Calculated properties

Crystal & Symmetry & System & Theory & Remark & Result \\
\hline
MgAcGeBr & R$\bar{3}$m & at 0.5 GPa & r2SCAN+D3(BJ) & - & calculated band gap 1.1 eV \\
strontium orthoplumbate (Sr$_2$PbO$_4$) & I4/mmm & - & LDA & - & hole conductivity effective mass (directional harmonic mean) 1.391 m0 \\
AgHg$_2$InSe$_2$S$_2$ & Fmm2 & - & MACE-MPA-0+D3(BJ) (machine-learned potential) & - & K$_0$ 50 GPa \\
Ba2LaNbO6 & I4/m & - & HSE06 & - & calculated band gap 4.6 eV \\
ordered CaGa$_{0.5}$Al$_{0.5}$ & R3m & using the Ba$_2$GaAl cell parameters & rVV10 & doubtful: differences from other cells or methods may come from unequal k-meshes, smearings or other settings; without LO-TO splitting & highest optical phonon frequency at Γ 277 1/cm \\
SiSn & P-6m2 & +2% biaxial strain in the (0001) plane & r2SCAN & - & lattice parameter along the a axis 4.317 Å; unit cell dimension c 6.954 Å; crystal density 4.344 g/cm3; average nearest-neighbor distance 2.508 Å; minimum first-shell distance around Si 2.377 Å; first-shell Si bond distance (max.) 2.638 Å \\
Cu3AsS4 & P-43m & +3% biaxial strain in the (111) plane & mBEEF & - & density of states within about 0.2 eV of the Fermi energy 0.392 states/eV per atom; strain energy E$_s$ 14.81 meV per atom; mean in-plane stress σ$_∥$ (positive = tensile) 4.602 GPa \\
copper (Cu) & - & - & HSE06 & - & density of states within about 0.2 eV of the Fermi energy 0.223 states/eV per atom; mean Fermi velocity ⟨v$_F$⟩ 14.55 10⁵ m/s \\
Na$_2$YScTe$_4$ & P2/m & - & PBEsol & - & hole conductivity effective mass (directional harmonic mean) 0.286 m0; arithmetic mean of the Voigt and Reuss shear moduli 20.19 GPa; VRH Young's modulus 50.48 GPa; highest Γ-point phonon frequency of the simulation cell 224.3 1/cm; ν (Hill average) 0.250; speed of sound (longitudinal, polycrystalline) 3.526 km s⁻¹ \\
LaInSi$_2$ & P$\bar{3}$m1 & - & HSE06 & - & average volume per atom 24 Å^3/atom \\
Li3SbS4 & P-43m & +1% biaxial strain in the (001) plane & HISS & - & calculated band gap 2.7 eV \\
ordered In$_{0.125}$Ga$_{0.5}$Al$_{0.375}$As & R3m & - & PET-OMat-S (machine-learned potential) & - & average volume per atom 24 Å^3/atom \\
Ta2Co & I4/mcm & - & RPA@r2SCAN & - & formation energy per atom -0.2 eV atom⁻¹ \\
Ga$_5$P$_3$Se$_3$ & Pmm2 & - & PET-OMAD-S (machine-learned potential) & without LO-TO splitting & highest optical phonon frequency at Γ 376 1/cm \\
NiPdAg$_4$ & Pmmm & - & r2SCAN & without LO-TO splitting & highest optical phonon frequency at Γ 193 1/cm \\
ordered Ga$_{0.4}$Al$_{0.6}$P$_{0.6}$As$_{0.4}$ & R3m & - & GFN1-xTB (tight binding) & - & K$_0$ 65 GPa \\